Relaxed structures from a DFT study of a C dangling bond (backed by three C, a C on a Si site of the top layer) near the interface of SiO2 on the polar faces of 4H-SiC (model 4)

They can include metastable forms and reference structures, such as a clean host or a free molecule. Learned potentials proposed many of the starting structures, and made any amorphous part.

A reaction's end (C92H11NO62Si118), relaxed in r2SCAN:
284
Lattice="11.0972 0 0 -0.4268 11.089 0 -0.2095 -0.4619 25.8273" pbc="T T T"
C 10.217 9.224 0.547
C 8.889 4.13 0.635
C 1.649 0.402 0.699
C 9.74 1.132 0.707
C 6.717 1.927 0.679
C 0.765 3.338 0.701
C -0.041 6.288 0.749
C 7.179 9.973 0.669
C 4.184 10.675 0.73
C 3.772 2.584 0.818
C 5.926 4.726 0.803
C 2.949 5.543 0.768
C 8.048 7.041 0.778
C 5.072 7.745 0.813
C 2.185 8.569 0.754
Si 6.318 0.161 1.244
Si 8.922 10.468 1.246
Si 0.353 1.617 1.333
Si 8.455 2.381 1.288
Si 2.482 3.826 1.345
Si 10.597 4.578 1.331
Si 1.682 6.796 1.293
Si 9.771 7.529 1.298
Si 0.808 9.757 1.301
Si 3.352 0.851 1.364
Si 7.631 5.314 1.363
Si 4.647 6.016 1.352
Si 6.772 8.248 1.368
Si 5.448 3.066 1.505
Si 3.844 8.98 1.503
C 6.35 0.138 3.184
C 0.364 1.607 3.222
C 8.472 2.359 3.201
C 2.491 3.822 3.244
C 10.604 4.567 3.224
C 1.663 6.799 3.208
C 9.765 7.533 3.206
C 0.796 9.735 3.204
C 8.912 10.471 3.17
C 3.355 0.856 3.254
C 5.478 3.069 3.338
C 7.626 5.304 3.252
C 4.657 6.027 3.253
C 6.777 8.266 3.253
C 3.81 8.995 3.336
Si 9.751 1.113 3.829
Si -0.053 6.3 3.836
Si 10.184 9.248 3.837
Si 7.202 9.995 3.834
Si 1.643 0.372 3.854
Si 6.78 1.842 3.873
Si 3.759 2.583 3.899
Si 0.783 3.334 3.857
Si 8.905 4.071 3.862
Si 5.926 4.808 3.899
Si 2.932 5.551 3.853
Si 8.062 7.034 3.861
Si 5.086 7.752 3.902
Si 2.076 8.507 3.871
Si 4.229 10.736 3.882
C 1.643 0.374 5.742
C 9.749 1.112 5.729
C 0.783 3.329 5.742
C 8.903 4.065 5.75
C 2.927 5.551 5.74
C -0.06 6.292 5.729
C 8.053 7.029 5.749
C 10.18 9.252 5.73
C 7.198 9.994 5.734
C 6.777 1.846 5.762
C 3.773 2.586 5.771
C 5.923 4.808 5.773
C 5.072 7.763 5.774
C 2.069 8.511 5.752
C 4.221 10.733 5.763
Si 11.03 -0.114 6.369
Si 8.052 0.618 6.391
Si 5.067 1.36 6.401
Si 2.062 2.103 6.383
Si 10.178 2.833 6.384
Si 7.202 3.572 6.397
Si 4.207 4.316 6.379
Si 1.216 5.056 6.363
Si 9.331 5.792 6.373
Si 6.346 6.532 6.396
Si 3.355 7.274 6.38
Si 0.36 8.018 6.372
Si 8.473 8.759 6.371
Si 5.497 9.496 6.393
Si 2.505 10.238 6.379
C 1.215 5.055 8.249
C -0.068 -0.108 8.264
C 8.046 0.618 8.289
C 5.066 1.356 8.295
C 2.064 2.111 8.268
C 10.177 2.83 8.289
C 7.201 3.572 8.295
C 4.209 4.311 8.259
C 9.322 5.79 8.266
C 6.331 6.532 8.28
C 3.352 7.272 8.267
C 0.356 8.018 8.266
C 8.466 8.758 8.267
C 5.492 9.496 8.293
C 2.503 10.238 8.271
Si 1.646 0.389 8.88
Si 9.745 1.105 8.925
Si 6.771 1.85 8.929
Si 3.777 2.591 8.887
Si 0.785 3.343 8.905
Si 8.909 4.069 8.922
Si 5.91 4.802 8.898
Si 2.926 5.536 8.872
Si -0.065 6.28 8.875
Si 8.035 7.025 8.882
Si 5.054 7.77 8.908
Si 2.073 8.508 8.881
Si 10.171 9.261 8.883
Si 7.199 9.989 8.927
Si 4.207 10.719 8.927
C 1.648 0.4 10.749
C 2.927 5.52 10.74
C -0.062 6.279 10.749
C 9.734 1.101 10.832
C 6.768 1.851 10.826
C 3.779 2.585 10.759
C 0.782 3.35 10.803
C 8.911 4.074 10.826
C 5.901 4.796 10.781
C 8.027 7.024 10.752
C 5.048 7.772 10.801
C 2.069 8.502 10.757
C 10.173 9.265 10.762
C 7.196 9.991 10.832
C 4.202 10.713 10.834
Si 1.656 6.757 11.346
Si 9.751 7.522 11.321
Si 0.798 9.762 11.346
Si 3.352 0.886 11.418
Si 0.352 1.617 11.398
Si 5.46 3.069 11.426
Si 2.512 3.795 11.416
Si 7.602 5.298 11.404
Si 4.614 6.035 11.384
Si 6.764 8.262 11.425
Si 6.339 0.13 11.478
Si 8.47 2.356 11.477
Si 10.616 4.592 11.483
Si 3.748 8.981 11.466
Si 8.901 10.454 11.506
C 9.743 7.52 13.139
C 1.689 6.704 13.189
C 0.836 9.808 13.189
C 3.385 1.025 13.331
C 0.329 1.623 13.255
C 5.315 3.023 13.334
C 2.619 3.676 13.322
C 7.564 5.287 13.289
C 4.592 6.038 13.257
C 6.769 8.255 13.32
C 6.333 0.131 13.385
C 8.447 2.369 13.396
C 3.725 8.975 13.428
C 10.639 4.617 13.49
C 8.905 10.423 13.535
Si 1.64 0.429 13.848
C 3.809 2.544 13.816
Si 8.093 7.027 13.817
Si 5.811 4.79 13.873
Si 2.923 5.468 13.869
Si -0.006 6.487 13.929
Si 5.076 7.717 13.92
Si 1.896 8.435 13.917
Si 10.34 9.114 13.934
Si 9.752 1.12 13.981
Si 6.718 1.871 14.016
Si 0.845 3.294 13.953
Si 8.855 4.12 14.013
Si 4.173 10.749 13.966
Si 7.123 9.949 14.071
C 0.375 8.024 15.147
N 3.952 2.426 15.234
O 8.428 6.988 15.431
O 1.425 0.453 15.497
O 5.648 4.91 15.511
O 2.812 5.449 15.508
O 5.351 7.512 15.541
O 9.991 1.227 15.619
O 6.967 1.944 15.64
O 0.838 3.026 15.603
O 8.603 4.36 15.64
O 4.211 10.551 15.594
H 3.111 2.13 15.705
H 4.305 3.267 15.667
O 6.755 9.879 15.705
Si 0.396 1.548 16.165
H 0.378 8.078 16.229
Si 8.45 5.753 16.487
Si 5.6 6.218 16.5
Si 5.415 10.2 16.615
Si 2.891 5.499 17.119
H 2.958 0.436 17.181
Si 6.725 1.853 17.23
O 7.033 6.028 17.288
O 9.77 5.748 17.41
O 6.157 0.388 17.548
H 3.347 0.947 17.543
O 1.434 6.087 17.537
O 4.299 6.27 17.474
O 5.598 2.938 17.628
O 0.493 1.472 17.751
O 4.842 9.195 17.776
O 3.211 4.102 17.889
O 8.033 1.964 18.201
Si -0.032 6.207 18.243
O -0.346 7.766 18.578
Si 4.49 3.46 18.677
O 10.515 10.383 19.142
Si 0.234 0.881 19.227
Si 4.613 9.594 19.344
O 3.803 2.274 19.485
O 4.009 -0.28 19.622
O 0.044 5.239 19.562
Si 0.006 8.955 19.616
O 5.362 4.365 19.718
O 1.612 9.011 19.732
O 10.11 1.766 19.844
Si 8.489 1.962 19.771
O 6.044 9.909 19.961
O 1.608 0.955 20.083
Si 3.223 0.986 20.225
O 2.248 6.471 20.226
O 4.055 8.331 20.203
O 7.902 3.382 20.345
Si 2.542 8.022 20.617
O 7.914 0.775 20.728
Si 1.089 5.457 20.763
Si 6.439 3.904 20.857
O 8.331 9.333 20.955
O -0.477 8.484 21.093
Si 7.089 10.34 21.075
O 1.835 4.166 21.407
O 5.804 2.611 21.59
O 8.583 6.776 21.711
O 3.593 1.162 21.802
Si 9.19 8.275 21.801
O 6.571 5.144 21.879
O 0.403 6.176 22.043
O 2.146 8.225 22.192
Si 4.574 2.206 22.535
O 6.545 10.062 22.579
Si 7.511 6.122 22.744
Si 2.463 4.399 22.906
O 3.826 3.574 22.975
Si 1.395 7.041 23.027
O 2.624 5.979 23.306
O 6.645 7.382 23.375
O 9.199 8.565 23.408
Si 6.249 8.949 23.724
O 5.21 1.561 23.887
O 8.265 5.195 23.883
O 4.643 9.036 23.942
O 7.662 2.566 24.036
O 2.975 -0.336 24.132
O 1.006 1.446 24.099
O 10.131 3.264 24.082
O 1.485 3.942 24.081
O -0.016 10.075 24.066
O 0.34 7.483 24.173
Si 10.384 8.694 24.516
Si 8.664 3.745 24.569
Si 1.48 0.017 24.67
Si 0.483 2.859 24.682
Si 6.284 2.293 24.856
Si 3.471 9.635 24.867
O 7.042 9.481 25.039
O 5.757 3.854 25.211
O 2.458 8.34 25.192
H 9.536 0.682 25.434
H 2.777 5.092 25.505
H -0.256 5.808 25.482
H 7.8 6.578 25.515
H 4.802 7.287 25.548
H 3.628 2.134 25.551

A reaction's end (C92H11NO62Si118), relaxed in r2SCAN:
284
Lattice="11.0972 0 0 -0.4268 11.089 0 -0.2095 -0.4619 25.8273" pbc="T T T"
C 8.883 4.139 0.625
C 10.224 9.224 0.556
C 1.646 0.407 0.702
C 9.738 1.137 0.701
C 6.708 1.935 0.655
C 0.759 3.343 0.7
C 7.177 9.982 0.652
C 4.182 10.682 0.735
C 3.766 2.589 0.814
C 5.918 4.731 0.792
C 2.944 5.548 0.767
C -0.044 6.292 0.753
C 8.047 7.046 0.775
C 5.069 7.75 0.813
C 2.185 8.576 0.76
Si 6.316 0.171 1.234
Si 8.921 10.472 1.237
Si 0.35 1.621 1.331
Si 8.445 2.388 1.27
Si 2.476 3.831 1.341
Si 10.591 4.582 1.327
Si 4.643 6.02 1.349
Si 1.679 6.802 1.294
Si 9.77 7.531 1.301
Si 0.809 9.763 1.308
Si 3.348 0.857 1.365
Si 7.625 5.318 1.354
Si 6.77 8.255 1.358
Si 5.445 3.07 1.494
Si 3.844 8.986 1.504
C 6.348 0.143 3.18
C 0.36 1.611 3.223
C 8.467 2.363 3.192
C 2.487 3.826 3.243
C 10.599 4.57 3.224
C 7.621 5.307 3.248
C 1.659 6.803 3.211
C 9.762 7.536 3.209
C 6.774 8.271 3.248
C 0.795 9.739 3.21
C 8.909 10.474 3.166
C 3.352 0.86 3.256
C 5.474 3.073 3.332
C 4.653 6.031 3.253
C 3.808 8.999 3.339
Si 9.745 1.117 3.823
Si -0.056 6.303 3.836
Si 10.18 9.252 3.837
Si 7.199 9.999 3.83
Si 1.639 0.376 3.856
Si 6.777 1.846 3.868
Si 3.757 2.587 3.896
Si 0.779 3.337 3.856
Si 8.899 4.074 3.856
Si 5.921 4.811 3.895
Si 2.929 5.555 3.853
Si 8.058 7.038 3.858
Si 5.084 7.756 3.9
Si 2.074 8.511 3.873
Si 4.227 10.74 3.881
C 1.64 0.377 5.747
C 9.745 1.114 5.728
C 0.78 3.332 5.744
C 8.899 4.067 5.749
C 2.924 5.554 5.743
C -0.064 6.294 5.732
C 8.049 7.031 5.75
C 10.177 9.254 5.733
C 7.194 9.996 5.735
C 6.774 1.849 5.761
C 3.769 2.589 5.773
C 5.919 4.81 5.773
C 5.069 7.765 5.776
C 2.066 8.513 5.757
C 4.218 10.735 5.766
Si 11.026 -0.111 6.37
Si 8.048 0.62 6.389
Si 5.064 1.363 6.401
Si 2.059 2.106 6.384
Si 10.174 2.835 6.382
Si 7.198 3.574 6.396
Si 4.204 4.318 6.38
Si 1.213 5.058 6.365
Si 9.327 5.794 6.372
Si 6.342 6.534 6.397
Si 3.352 7.276 6.382
Si 0.357 8.02 6.374
Si 8.47 8.761 6.371
Si 5.493 9.498 6.394
Si 2.502 10.24 6.382
C 11.027 -0.106 8.269
C 8.043 0.62 8.292
C 5.062 1.356 8.298
C 2.061 2.112 8.273
C 10.173 2.831 8.29
C 7.197 3.573 8.297
C 4.205 4.311 8.264
C 1.212 5.055 8.254
C 9.319 5.791 8.268
C 6.327 6.532 8.285
C 3.348 7.273 8.273
C 0.354 8.019 8.272
C 8.463 8.758 8.27
C 5.488 9.497 8.298
C 2.499 10.239 8.277
Si 1.644 0.39 8.887
Si 9.742 1.106 8.927
Si 6.767 1.851 8.93
Si 3.775 2.59 8.891
Si 0.78 3.343 8.906
Si 8.905 4.07 8.922
Si 5.905 4.801 8.902
Si 2.923 5.537 8.874
Si -0.068 6.28 8.877
Si 8.032 7.025 8.883
Si 5.049 7.771 8.912
Si 2.07 8.509 8.888
Si 10.169 9.261 8.886
Si 7.196 9.989 8.926
Si 4.202 10.72 8.931
C 2.923 5.52 10.745
C 1.646 0.401 10.761
C 9.732 1.101 10.837
C 6.763 1.851 10.831
C 3.775 2.581 10.767
C 0.776 3.348 10.807
C 8.907 4.074 10.829
C 5.895 4.793 10.789
C -0.065 6.278 10.754
C 8.023 7.022 10.755
C 5.042 7.771 10.81
C 2.067 8.503 10.77
C 10.172 9.265 10.768
C 7.194 9.988 10.833
C 4.197 10.713 10.844
Si 9.747 7.521 11.325
Si 3.349 0.886 11.437
Si 0.35 1.615 11.407
Si 5.454 3.067 11.438
Si 2.506 3.793 11.411
Si 7.597 5.296 11.41
Si 4.611 6.033 11.392
Si 1.653 6.756 11.353
Si 6.761 8.259 11.426
Si 0.796 9.764 11.359
Si 6.337 0.127 11.476
Si 8.466 2.356 11.476
Si 10.611 4.591 11.486
Si 3.747 8.983 11.478
Si 8.899 10.453 11.505
C 9.74 7.517 13.144
C 1.687 6.701 13.199
C 0.834 9.81 13.206
C 0.327 1.62 13.269
C 2.614 3.671 13.317
C 7.557 5.283 13.295
C 4.589 6.034 13.265
C 6.766 8.249 13.32
C 6.334 0.126 13.38
C 3.38 1.033 13.37
C 8.441 2.37 13.397
C 5.297 3.018 13.359
C 10.636 4.614 13.497
C 3.724 8.981 13.459
C 8.904 10.42 13.533
C 3.761 2.584 13.787
Si 8.089 7.021 13.821
Si 1.636 0.429 13.881
Si 5.803 4.78 13.893
Si 2.922 5.463 13.876
Si -0.01 6.484 13.935
Si 5.076 7.711 13.931
Si 1.89 8.431 13.932
Si 10.335 9.111 13.94
Si 9.744 1.118 13.978
Si 6.715 1.867 14
Si 0.839 3.292 13.964
Si 8.85 4.121 14.019
Si 4.178 10.757 13.978
Si 7.126 9.941 14.058
H 3.749 2.61 14.881
C 0.367 8.019 15.156
O 8.421 6.984 15.434
O 1.41 0.456 15.536
O 5.64 4.897 15.523
O 2.809 5.41 15.508
O 5.349 7.505 15.55
O 9.966 1.232 15.618
O 6.907 1.92 15.63
O 0.836 3.023 15.614
O 8.596 4.355 15.647
O 4.249 10.662 15.628
O 6.766 9.859 15.694
Si 0.361 1.557 16.178
H 0.359 8.064 16.239
Si 8.442 5.751 16.494
Si 5.591 6.204 16.507
Si 5.457 10.191 16.626
Si 2.887 5.464 17.12
Si 6.73 1.856 17.231
O 7.025 6.025 17.292
O 9.761 5.758 17.413
O 1.423 6.038 17.527
O 4.284 6.256 17.472
H 2.64 -0.059 17.574
O 6.233 0.361 17.578
H 4.044 0.749 17.619
H 2.642 1.569 17.575
O 5.514 2.854 17.583
O 0.431 1.493 17.771
O 4.838 9.195 17.767
O 3.214 4.079 17.905
N 3.095 0.756 17.974
O 8.031 2.047 18.183
Si -0.032 6.195 18.246
O -0.291 7.766 18.562
Si 4.525 3.49 18.696
O -0.543 10.363 19.112
Si 0.225 0.87 19.263
Si 4.728 9.491 19.385
O 5.488 4.409 19.636
O 0.007 5.237 19.571
Si 0.057 8.949 19.61
O 3.89 2.403 19.653
O 1.67 9.035 19.721
O 4.288 -0.327 19.841
Si 8.457 1.958 19.768
O 10.063 1.696 19.88
O 6.237 9.604 19.903
Si 3.262 0.954 20.038
O 1.597 0.963 20.109
O 2.2 6.47 20.21
O 4.089 8.223 20.175
O 7.938 3.377 20.385
O 7.76 0.753 20.614
Si 2.566 8.003 20.61
Si 1.054 5.454 20.774
Si 6.465 3.921 20.857
Si 7.114 10.302 21.043
O -0.421 8.449 21.077
O 8.502 9.507 21.061
O 1.793 4.159 21.403
O 5.805 2.653 21.589
O 3.571 1.136 21.707
O 8.552 6.85 21.672
Si 9.249 8.307 21.816
O 6.587 5.177 21.861
O 0.388 6.175 22.063
O 2.168 8.206 22.184
Si 4.535 2.164 22.456
O 6.507 10.032 22.525
Si 7.519 6.156 22.727
O 3.799 3.534 22.946
Si 2.453 4.372 22.891
Si 1.414 7.026 23.027
O 2.635 5.955 23.287
O 6.644 7.391 23.387
O 9.24 8.515 23.433
Si 6.238 8.957 23.711
O 5.195 1.56 23.839
O 8.284 5.219 23.858
O 4.637 9.039 23.948
O 7.645 2.592 24.022
O 2.977 -0.323 24.138
O 0.982 1.443 24.102
O 10.121 3.268 24.078
O 1.477 3.943 24.084
O -0.002 10.062 24.071
O 0.383 7.474 24.195
Si 10.418 8.677 24.535
Si 8.655 3.763 24.553
Si 1.479 0.022 24.669
Si 0.472 2.862 24.679
Si 6.252 2.301 24.815
Si 3.471 9.648 24.87
O 7.038 9.509 25.018
O 5.731 3.861 25.2
O 2.466 8.348 25.203
H 9.54 0.684 25.429
H 3.621 2.135 25.547
H 2.771 5.096 25.504
H -0.258 5.812 25.485
H 7.805 6.584 25.511
H 4.794 7.293 25.549

A reaction's end (C92H11NO62Si118), relaxed in r2SCAN:
284
Lattice="11.0972 0 0 -0.4268 11.089 0 -0.2095 -0.4619 25.8273" pbc="T T T"
C 10.215 9.215 0.543
C 8.889 4.12 0.644
C 1.648 0.394 0.698
C 9.739 1.125 0.707
C 6.716 1.921 0.677
C 0.767 3.331 0.698
C 7.178 9.965 0.675
C 4.183 10.667 0.73
C 3.771 2.577 0.817
C 5.922 4.719 0.801
C 2.947 5.536 0.767
C -0.044 6.28 0.751
C 8.045 7.035 0.784
C 5.071 7.738 0.816
C 2.184 8.562 0.753
Si 6.317 0.155 1.245
Si 8.921 10.461 1.247
Si 0.353 1.61 1.331
Si 8.453 2.373 1.292
Si 2.481 3.819 1.346
Si 10.598 4.57 1.334
Si 1.679 6.789 1.294
Si 9.769 7.522 1.299
Si 0.805 9.749 1.299
Si 3.35 0.844 1.364
Si 7.629 5.306 1.364
Si 4.644 6.009 1.353
Si 6.77 8.241 1.374
Si 5.446 3.059 1.505
Si 3.842 8.973 1.504
C 6.346 0.133 3.185
C 0.36 1.602 3.221
C 8.467 2.352 3.203
C 2.487 3.816 3.245
C 10.6 4.561 3.226
C 1.659 6.794 3.208
C 9.761 7.528 3.207
C 0.792 9.729 3.203
C 8.909 10.465 3.171
C 3.351 0.85 3.254
C 5.473 3.064 3.339
C 7.621 5.298 3.253
C 4.652 6.021 3.254
C 6.771 8.261 3.257
C 3.806 8.99 3.337
Si 9.746 1.108 3.829
Si -0.057 6.295 3.836
Si 10.179 9.243 3.837
Si 7.198 9.991 3.836
Si 1.638 0.367 3.854
Si 6.775 1.837 3.876
Si 3.755 2.578 3.9
Si 0.779 3.328 3.859
Si 8.899 4.066 3.863
Si 5.92 4.803 3.901
Si 2.928 5.546 3.854
Si 8.057 7.029 3.863
Si 5.08 7.747 3.904
Si 2.071 8.502 3.871
Si 4.225 10.731 3.884
C 1.636 0.371 5.743
C 9.741 1.109 5.729
C 0.777 3.325 5.744
C 2.921 5.547 5.742
C -0.067 6.289 5.729
C 10.173 9.248 5.729
C 7.191 9.992 5.735
C 6.77 1.843 5.764
C 3.766 2.583 5.774
C 8.895 4.061 5.751
C 5.916 4.804 5.775
C 8.045 7.025 5.75
C 5.065 7.759 5.776
C 2.062 8.507 5.752
C 4.214 10.73 5.765
Si 8.043 0.616 6.393
Si 5.06 1.358 6.405
Si 2.057 2.1 6.386
Si 10.171 2.829 6.384
Si 7.194 3.569 6.401
Si 4.2 4.312 6.383
Si 1.209 5.052 6.364
Si 9.324 5.789 6.373
Si 6.337 6.527 6.4
Si 3.347 7.271 6.381
Si 0.353 8.014 6.372
Si 8.465 8.756 6.37
Si 5.489 9.493 6.393
Si 2.497 10.234 6.38
Si 10.595 10.973 6.369
C 11.018 -0.108 8.261
C 8.034 0.62 8.293
C 5.056 1.355 8.3
C 2.058 2.11 8.273
C 10.166 2.828 8.287
C 7.19 3.571 8.298
C 4.2 4.309 8.265
C 1.206 5.052 8.25
C 9.313 5.788 8.265
C 6.32 6.527 8.284
C 3.341 7.27 8.268
C 0.347 8.016 8.265
C 8.455 8.757 8.264
C 5.482 9.493 8.292
C 2.493 10.236 8.271
Si 1.634 0.387 8.879
Si 9.733 1.105 8.926
Si 6.759 1.853 8.94
Si 3.772 2.591 8.899
Si 0.772 3.34 8.905
Si 8.899 4.067 8.921
Si 5.898 4.796 8.911
Si 2.916 5.534 8.873
Si -0.073 6.278 8.874
Si 8.026 7.024 8.879
Si 5.043 7.768 8.908
Si 2.063 8.506 8.882
Si 10.161 9.26 8.878
Si 7.188 9.989 8.925
Si 4.198 10.717 8.925
C 1.632 0.398 10.746
C 2.915 5.52 10.742
C -0.072 6.279 10.747
C 8.016 7.026 10.745
C 9.72 1.102 10.833
C 6.753 1.858 10.84
C 3.771 2.586 10.777
C 0.763 3.348 10.8
C 8.899 4.074 10.823
C 5.887 4.791 10.797
C 5.034 7.773 10.802
C 2.058 8.501 10.76
C 10.16 9.266 10.755
C 7.183 9.992 10.827
C 4.192 10.713 10.831
Si 1.645 6.755 11.349
Si 9.74 7.524 11.312
Si 0.783 9.76 11.343
Si 3.335 0.88 11.408
Si 0.337 1.614 11.402
Si 2.49 3.794 11.405
Si 7.594 5.3 11.402
Si 4.604 6.036 11.389
Si 6.752 8.264 11.416
Si 6.33 0.137 11.477
Si 8.459 2.36 11.486
Si 5.448 3.069 11.489
Si 10.598 4.594 11.48
Si 3.736 8.987 11.464
Si 8.889 10.454 11.499
C 9.735 7.523 13.128
C 1.682 6.698 13.198
C 0.81 9.795 13.184
C 3.336 0.995 13.308
C 0.308 1.614 13.261
C 2.555 3.673 13.305
C 7.568 5.305 13.277
C 4.582 6.048 13.261
C 6.756 8.26 13.308
C 6.327 0.146 13.382
C 8.452 2.38 13.408
C 5.337 3.044 13.421
C 3.709 8.994 13.435
C 10.611 4.628 13.48
C 8.89 10.419 13.518
C 3.55 2.505 13.84
Si 8.086 7.037 13.801
Si 1.598 0.405 13.866
Si 5.827 4.823 13.883
Si 2.922 5.462 13.866
Si -0.022 6.487 13.924
Si 5.06 7.74 13.915
Si 1.876 8.435 13.92
Si 10.32 9.111 13.928
Si 4.166 10.764 13.948
Si 9.733 1.108 13.99
Si 6.74 1.884 14.046
Si 0.775 3.292 13.968
Si 8.841 4.141 14.022
Si 7.115 9.954 14.05
C 0.355 8.021 15.146
N 3.216 2.373 15.189
O 8.419 7.026 15.415
O 1.347 0.394 15.509
O 5.776 5.111 15.504
O 2.873 5.413 15.511
O 5.312 7.636 15.548
O 9.948 1.163 15.631
O 0.648 3.046 15.612
O 4.221 10.698 15.604
H 3.596 1.578 15.684
O 7.06 1.882 15.682
H 3.193 3.205 15.749
O 8.585 4.404 15.652
O 6.754 9.896 15.683
H 5 2.761 15.833
H 5.265 3.416 15.979
Si 0.349 1.527 16.168
H 0.35 8.083 16.228
Si 8.46 5.81 16.491
Si 5.647 6.372 16.523
Si 5.433 10.227 16.601
Si 2.976 5.526 17.12
Si 6.89 1.801 17.293
O 7.072 6.164 17.333
O 9.809 5.795 17.379
O 1.497 6.054 17.543
O 4.329 6.372 17.48
O 6.202 0.38 17.568
O 0.501 1.474 17.756
O 3.41 4.112 17.807
O 4.878 9.2 17.752
O 5.905 2.918 17.92
O 8.23 1.816 18.217
Si 0.016 6.222 18.22
O -0.269 7.788 18.552
Si 4.613 3.47 18.715
Si 0.264 0.894 19.241
O 10.522 10.4 19.161
Si 4.612 9.633 19.307
O 3.972 -0.248 19.436
O 3.81 2.304 19.444
O 0.066 5.265 19.547
Si 0.022 8.97 19.619
Si 8.572 1.934 19.812
O 5.354 4.422 19.81
O 1.62 9.05 19.781
O 10.194 1.795 19.926
O 5.999 10.023 19.982
O 1.644 0.969 20.076
Si 3.257 0.994 20.164
O 2.27 6.5 20.224
O 4.062 8.391 20.203
O 7.919 3.356 20.309
Si 2.559 8.047 20.635
O 8.011 0.754 20.785
Si 1.109 5.478 20.751
Si 6.476 3.888 20.875
O 8.271 9.253 20.924
O -0.495 8.479 21.076
Si 7.095 10.335 21.087
O 1.845 4.175 21.382
O 5.848 2.575 21.578
O 3.677 1.096 21.736
O 8.61 6.738 21.729
Si 9.181 8.251 21.789
O 6.621 5.093 21.934
O 0.421 6.185 22.034
O 2.171 8.221 22.215
Si 4.604 2.167 22.505
O 6.562 10.053 22.593
Si 7.539 6.105 22.774
O 3.825 3.525 22.924
Si 2.475 4.377 22.884
Si 1.413 7.03 23.036
O 2.638 5.955 23.302
O 6.66 7.369 23.38
O 9.203 8.566 23.393
Si 6.26 8.936 23.731
O 5.221 1.547 23.877
O 8.296 5.2 23.925
O 4.652 9.024 23.945
O 7.665 2.571 24.04
O 2.982 -0.342 24.13
O 1.005 1.431 24.097
O 10.138 3.254 24.087
O 1.5 3.916 24.061
O -0.004 10.058 24.062
O 0.342 7.467 24.172
Si 10.386 8.681 24.508
Si 8.676 3.736 24.585
Si 1.484 0.005 24.669
Si 0.492 2.848 24.679
Si 6.283 2.288 24.853
Si 3.476 9.626 24.865
O 7.049 9.466 25.047
O 5.745 3.845 25.209
O 2.459 8.331 25.19
H 9.533 0.675 25.434
H 2.773 5.083 25.504
H -0.259 5.8 25.483
H 7.794 6.575 25.521
H 3.627 2.128 25.551
H 4.802 7.281 25.551
